Calculated properties

According to HSE06@PBE, tetragonal TaSbO₅ (I4mm) has a computed energy gap of 3.61 eV.
At the PBEsol level, tetragonal In₄P₂AsSb (P4̄m2) shows a computed energy gap of 0.00 eV.